Calculated properties

- GaInTe5 in Cmc2_1, no. 36: SCAN (remark: doubtful: it includes the strain energy of another functional's geometry) energy of mixing from In2Te5 and Ga2Te5 in the Cc structure 5.315 meV/atom